Compound	System	Method	Remark	Quadrupole coupling C_Q of ¹⁷O [MHz]
am-InGaZnO4	O atom (bonded to 1 In, 1 Ga and 1 Zn; 2.92 Å from the defect) at an O vacancy (charge 0; the missing O was bonded to 1 In and 3 Zn; nearest metals In at 1.5 Å, Zn at 2.0 Å, Zn at 2.1 Å, Zn at 2.2 Å and Ga at 3.9 Å)	LAK on r2SCAN geometries	such values missed their lab check; a learned potential made the glass	5.48